NbHfN2 in P-3m1, neutral vacant niobium site, 32-site supercell / DFT-LDA / density of states N(E) averaged over approximately E_F ± 0.4 eV: 0.290 states/eV per atom
ordered Sn0.5Si0.5C in P6_3mc / PBE0@PBE / computed energy band gap: 3.10 eV
Sn2CGe in R3m, (11-20) surface, 3.9 Å film / PET-MAD-S 1.6 (machine-learned potential) / specific surface energy: 0.57 J/m²
RbKSn2O3 in R-3m, under +1% of biaxial strain in the (0001) plane (on the ordered crystal's own axes) / RPBE / computed maximum bandgap in the neighbourhood of the Fermi energy: 1.121 eV / computed energy separation between the highest filled and lowest empty states: 1.121 eV
SnNaN in P6_3mc, (11-20) facet, film thickness 6.6 Å / DFT-LDA / electron affinity χ: 2.78 eV
FeNiSb in R3m / r²SCAN+rVV10 / maximum site-projected spin moment: 3.297 μ_B
Fe3Co in Pmma, (100) surface, 7.9 Å film / DFT (PBEsol) / density of states N(E) averaged over approximately E_F ± 0.2 eV: 0.809 states/eV per atom / spin polarization near the Fermi level: -33.20 % / maximum site-projected spin moment: 2.736 μ_B
ordered Mg0.5Zn0.5O in P-4m2, substitutional indium impurity at the magnesium site, 1 of 8 replaced / DFT (PBE) / cell parameter a: 3.313 Å / lattice parameter c: 4.595 Å / average bond length at the dopant site (4 nearest neighbors): 2.124 Å / atomic volume change ΔΩ/Ω_0: 2.811 %
ordered Ge0.5Si0.5C in R3m, neutral carbon-on-silicon antisite, 28-site supercell / HSE06@PBE / computed maximum bandgap in the neighbourhood of the Fermi energy: 2.244 eV / computed energy separation between the highest filled and lowest empty states: 2.244 eV
TiAs in P63/mmc, (11-20) surface, 7.3 Å film / r²SCAN+rVV10 / electron work function: 4.51 eV
cubic Laves phase Al2Ca / r2SCAN meta-GGA / density of states N(E) averaged over approximately E_F ± 0.4 eV: 0.440 states/eV per atom
ScYN2 in P4/mmm, (110) facet, film thickness 9.4 Å / PW91 (remark: doubtful: it includes the strain energy of another functional's geometry) / specific surface energy: 0.86 J/m²
GaNbO4 (gallium niobate) in Cmmm, (010) facet, film thickness 10.0 Å / HSE06@PBE / electron affinity χ: 4.78 eV
AuCa3 in Pnma / r2SCAN meta-GGA / density of states N(E) averaged over approximately E_F ± 0.4 eV: 0.790 states/eV per atom
ordered Ga0.5Al0.5N in P3m1, substitutional oxygen impurity at the nitrogen site (site 3 of 6), 1 of 24 replaced / SevenNet-0+D3(BJ) (machine-learned potential) / substitutional energy: -1.90 eV
SnTiS3Se in P3m1, neutral sulfur-on-tin antisite, 24-atom host supercell, chemical potentials taken from the elemental phases / PBE+D3(BJ) / defect formation energy: 2.54 eV
PtNi6 in C2/m, (100) surface, 5.0 Å film / DFT (PBEsol) / electron work function: 4.73 eV
RbAu in Pm-3m, (110) surface, 11.9 Å film / vdW-DF-C09 / electron affinity χ: 1.92 eV
Re2C in P6_3/mmc / DFT (PBE) / volume: 11.7 Å³/atom
Al6Co in C2/m, (100) facet, film thickness 12.9 Å / r2SCAN meta-GGA (remark: doubtful: it includes the strain energy of another functional's geometry) / specific surface energy: 0.85 J/m²
AlSb (aluminum antimonide) / MACE-MPA-0 (machine-learned potential) / longitudinal sound speed in the polycrystalline material: 4.590 km/s / shear sound speed (polycrystalline): 2.461 km/s / θ_D from the mean sound velocity: 263.6 K [experiment: longitudinal speed of sound = 4.85 km/s (298 K), transverse speed of sound = 2.84 km/s, Debye temperature = 292 K (referred to 0 K)]
beta-silicon nitride, neutral vacant nitrogen site (site 1 of 2), 28-site supercell / DFT-LDA (remark: doubtful) / net μ_spin per cell: 0.264 μ_B / maximum site-projected spin moment: 0.088 μ_B
Na2CuO2 in Immm, (010) surface, 6.8 Å film / r2SCAN meta-GGA (remark: doubtful: it includes the strain energy of another functional's geometry) / specific surface energy: 0.74 J/m²
Nb2TaHfC4 in Cmmm, substitutional oxygen impurity at the carbon site (next to 2 Hf, 2 Nb and 2 Ta), with 12.5% oxygen / DFT (PBE) / density of states N(E) averaged over approximately E_F ± 0.4 eV: 0.297 states/eV per atom